Calculated properties

* Mg2Pt9Cu (P4/mmm, #123): r2SCAN meta-GGA shear modulus 80.0 GPa, Young's modulus 214 GPa, Poisson ratio 0.34, density 17.3 g/cm³, hydrostatic bulk modulus 217 GPa, universal anisotropy index 0.43
* CrIrPt (I4mm, #107): r2SCAN meta-GGA energy of formation -0.28 eV/atom